First-principles data

Task: estimate the PBEsol result for Mg4Pt3AuAlGa (P1).
Answer: longitudinal sound velocity vl (polycrystalline) 4.225 km/s, shear sound speed (polycrystalline) 2.211 km/s and elastic-constant Debye temperature TD 283.2 K

Q: What does PBEsol+DMFT give for PdGeS4 (P-1)?
A: The computed energy gap is 0.7 eV.